Calculated properties

crystal; symmetry; method; remark; mixing enthalpy with respect to P213 IrBiS and P213 IrAsS [meV/atom]
Ir4BiAs3S4; R3; MN15; doubtful: it includes the strain energy of another functional's geometry; 55.09